Computed values

- CaMgP2O7 [P-1], interstitial H, in the growth that favours it most: r²SCAN with HSE06 band edges E_form (E_F at midgap) 1.49 eV
- (001) triclinic ScPS₄ surface [P1̄, No. 2], S termination above S and S, from the bulk band edges: DFT-HSE06 electron affinity 4.27 eV
- Bi2MnCrO6 [P1], (110) surface, ending in O over O and O, from the bulk band edges: DFT-HSE06 electron affinity 3.07 eV
- K3CaHP2O8 [C2/m], (001) surface, ending in half a plane of KH over O: DFT-r2SCAN Δz of surface K (positive away from the slab center) -0.27 angstrom, Δz of surface H (positive away from the slab center) 0.10 angstrom
- monoclinic AlVO₄ [C2/m, No. 12], nitrogen at the oxygen position (N_O), site 4i at 0.14 0 0.01: r²SCAN with HSE06 band edges (remark: further charges may be stable) zero-phonon line for electron capture in charge state 0 1.98 eV, structural relaxation energy after a defect of charge 0 captures an electron 1.00 eV, average phonon energy ⟨ħω⟩ for electron trapping at a defect of charge 0 84 meV, Huang–Rhys factor (lower bound) for electron capture in the 0 charge state 11.9, classical barrier for nonradiative electron capture in the 0 charge state 0.24 eV, emission peak energy for radiative electron capture in charge state 0 0.98 eV
- Cu5Zn2Ga2 [C2/m], (510) surface, ending in Ga over Cu5Zn2: DFT-r2SCAN work function 4.49 eV
- monoclinic Hg₂P₂Se₆ [C2/c, No. 15], antimony at the selenium position (Sb_Se), site 8f at 0.13 0.2 0.61, in the growth that favours it most: r²SCAN+rVV10 with HSE06 band edges (remark: further charges may be stable) E_form (E_F at midgap) 1.30 eV
- trigonal La₂SiAt₂ [P3̄m1, No. 164]: DFT-HSE06 computed monolayer energy gap 0.64 eV